Calculated properties

At the r2SCAN level, Mg substituting for Al at the Σ5 (310)[001] symmetric tilt grain boundary in θ-CuAl2 (GB solute coverage = 2.2 atoms nm⁻²) (remark: may include another fault beside the boundary) shows a shortest magnesium-aluminum distance of 2.81 Å, a shortest magnesium-copper distance of 2.90 Å, a Q_Bader of solute Mg of 1.57 e and a GB expansion along the plane normal, referenced to the clean GB of 0.04 Å.